| Formula | System | Theory | Remark | Length of the newly formed Zr-Si bond in the product [Å] |
|---|---|---|---|---|
| H:Si0.5Ge0.5(100)-2×1 (two H per dimer, one on each atom) | reaction Si-H* + Zr(NMe2)4 → Si-Zr(NMe2)3* + HNMe2 (ligand exchange on a hydrogen-ended surface), periodic surface cell, 1.22 nm² | r2SCAN+rVV10 | one random arrangement of the alloy | 2.82 |
| H-saturated Si(100)-(2×1) dimer surface, one H per dimer atom | reaction Si-H* + ZrCp(NMe2)3 → Si-Zr(C5H5)(NMe2)2* + HNMe2 (ligand exchange on a hydrogen-ended surface), periodic surface cell, 1.18 nm² | r2SCAN+rVV10 | - | 2.86 |